formula  functional  nearest Ru neighbor distance at the minimum-energy binding site [Å]  elevation above the unadsorbed surface's outermost atom at the energetically lowest site [Å]  Bader charge in the ground-state adsorption site [e]  magnitude of the Hirshfeld atomic spin population N↑ − N↓ of the adatom at the minimum-energy site [Bohr magnetons]
Ta adatom on Ru(10-10)  DFT (PBEsol)  2.45  1.38  0.86  0.00